First-principles data

Compound; Space group; System; Method; Remark; Result
polar orthorhombic (Pca21) HfO2 with Ce on 6.25% of the cation sites; -; (001) film at -1% biaxial strain, one quasi-random Hf30Ce2O64 cell; DFT-LDA; not checked against measurements; "a-axis lattice parameter 5.148 Å; unit-cell edge b 4.956 Å; lattice parameter c 5.063 Å"
gaseous Mo(O)H2; -; name: dihydridooxomolybdenum; PBE0-D3(BJ)//ωB97X-D3(BJ); the singlet is spin-contaminated, so the true gap is probably about twice this; Eel(S = 0) − Eel(S = 1) 0.34 eV
polar orthorhombic (Pca21) ZrO2 with Lu on 3.12% of the cation sites and Ta on 3.12% of the cation sites; -; stress-free, one quasi-random Zr30LuTaO64 cell; HSE06 hybrid DFT; -; "orientationally averaged static dielectric constant, clamped cell 24.9; clamped static relative permittivity along a (long axis) 21.1; low-frequency dielectric constant along [010], clamped cell 27.0; clamped static relative permittivity along the polar axis c 26.5"
InGaZnO4; P2/m; W on In's site next to a vacancy of Ga, with its cations ordered, in its lowest form at each charge; HSEsol; "the supercell may bias an open shell's anisotropy; not checked against measurements"; "algebraically smallest eigenvalue of Pij, the elastic dipole tensor, in the +1 charge state with EF at the valence-band edge (positive if the crystal expands) -1.7 eV; intermediate principal value of the elastic dipole tensor (positive = expansive) for charge state +1, Fermi level at the VBM 2.3 eV; largest elastic dipole eigenvalue at charge +1, Fermi energy at the valence-band maximum (positive if the lattice expands) 4.8 eV"